* SnS-type monolayer PbSnSe$_{2}$ with Sn and Se in the upper half and Pb and Se in the lower half, structural relaxation initialized in a polar state: r2SCAN (remark: not checked against measurements) armchair lattice parameter a$_{ac}$ 4.465 Å, lattice parameter in the zigzag direction 4.295 Å, height difference h between the uppermost and lowermost atomic planes 2.86 Å, polar cation displacement along the armchair direction 0.275 Å, in-plane polarization P_2D 221 pC/m, electrostatic potential jump across the slab, top minus bottom vacuum -0.649 V